First-principles data

r2SCAN predicts that AmCa2Na3O6 (space group C2/m, monoclinic) has an other spins edge below the valence band top of 1.01 eV and an other spins edge above the conduction band bottom of 1.65 eV.